{"compound": "YAgAuAl", "space_group": "F4̄3m", "method": "r2SCAN", "elastic shear modulus [GPa]": 14.0, "Young's modulus [GPa]": 40.3, "Poisson's ratio σ": 0.43, "density [g/cm3]": 8.94, "bulk modulus −V(∂P/∂V) [GPa]": 102, "universal anisotropy": 0.14}